Calculated properties

Q: What does HSE give for BrO2Ta (Cmcm)?
A: The computed monolayer bandgap E_g is 2.85 eV.

Task: estimate the r²SCAN+rVV10 result for ZnSb2F8 (C2/m).
Answer: computed monolayer bandgap E_g 5.22 eV and computed monolayer band gap with spin-orbit coupling 5.18 eV

Q: What does r²SCAN+rVV10 give for GaO3Rh (Cmc21)?
A: The computed monolayer bandgap E_g is 1.74 eV and the computed minimum vertical band gap of the free-standing layer is 1.76 eV.

Task: estimate the HSE result for PbMgI4 (C2/m).
Answer: computed monolayer bandgap E_g 3.45 eV

Task: estimate the HSE result for KInGe2Cl8 (P-1).
Answer: computed monolayer bandgap E_g 4.35 eV

Task: estimate the r²SCAN+U+rVV10 result for CoF12P2 (P-1).
Answer: computed monolayer bandgap E_g 4.13 eV and computed minimum vertical band gap of the free-standing layer 4.14 eV

Task: estimate the HSE result for SSeSi (P21/c).
Answer: computed monolayer bandgap E_g 3.88 eV

Q: What does HSE give for KLiSnS2 (C2/m)?
A: The computed monolayer bandgap E_g is 2.92 eV.

Q: What does HSE give for Au3Sb2F18 (P21/c)?
A: The computed monolayer bandgap E_g is 2.77 eV.

Q: What does r²SCAN+rVV10 give for InPS4 (C2/m)?
A: The computed monolayer bandgap E_g is 1.94 eV and the computed minimum vertical band gap of the free-standing layer is 2.07 eV.

Task: estimate the HSE result for AsGaGeS (P3m1).
Answer: computed monolayer bandgap E_g 2.27 eV

Q: What does HSE give for I6Pb2Ra (C2/m)?
A: The computed monolayer bandgap E_g is 3.56 eV.

Task: estimate the HSE result for Cl2IIn (C2/m).
Answer: computed monolayer bandgap E_g 3.95 eV

Q: What does HSE give for I6Mn2V (C2/m)?
A: The computed monolayer bandgap E_g is 3.07 eV.

Task: estimate the r²SCAN+rVV10 result for Ba6Zn2Ga (Fmmm).
Answer: computed monolayer bandgap E_g 0.00 eV

Task: estimate the HSE result for BrFIPu (R3m).
Answer: computed monolayer bandgap E_g 2.65 eV

Task: estimate the HSE result for HfMgSe3 (Cmc21).
Answer: computed monolayer bandgap E_g 2.15 eV

Q: What does HSE give for S2V (P63/mmc)?
A: The computed monolayer bandgap E_g is 0.91 eV.

Task: estimate the HSE result for C4H5CdN2O4P (P21/c).
Answer: computed monolayer bandgap E_g 4.39 eV

Q: What does r²SCAN+rVV10 give for Fe2Nb5Se20V (Pm)?
A: The computed monolayer bandgap E_g is 0.00 eV.

Task: estimate the HSE result for NiC6N2H4Br2 (Pmc21).
Answer: computed monolayer bandgap E_g 2.14 eV

Task: estimate the r²SCAN+rVV10 result for HfSnSe4 (P2/m).
Answer: computed monolayer bandgap E_g 0.00 eV

Q: What does HSE give for In2Se5Sn2 (C2/m)?
A: The computed monolayer bandgap E_g is 0.96 eV.

Q: What does r²SCAN+rVV10 give for Cu2F8Ti (C2/m)?
A: The computed monolayer bandgap E_g is 1.83 eV and the computed minimum vertical band gap of the free-standing layer is 1.84 eV.